Computed values

compound	symmetry	case	functional	bulk modulus B0 [GPa]
SnAlSrH	P3m1	-	DFT-r2SCAN	45
AlGaAs₂	P4̄m2	same cell size and shape as GaAlP₂	DFT-PBEsol	115
Cu₃Co	R3̄m	-	EAM (force field)	134
AlGaSb₂	P4̄m2	-	WC	54